Simulation summary

DFT-PBEsol gives BaSrTi2O6 (Pmm2, No. 25) a formation energy of -3.27 eV/atom.
MGGAC gives merenskyite (PdTe2) (-3% (10-10) biaxial strain) a density of states within about 0.2 eV of the Fermi level of 0.452 states/eV per atom and a mean Fermi velocity of 6.593 10⁵ m/s.
vdW-DF-cx gives N (Immm) (at 3 GPa) (remark: doubtful) a hole mass (harmonic mean over directions) of 3.640 m_e.
GLLB-SC predicts that SrPbH2O2ClBr (P3m1, No. 156) (+1.6% uniaxial deformation along [11-20], cell otherwise fixed) has a mean electron effective mass of 0.62 m_e.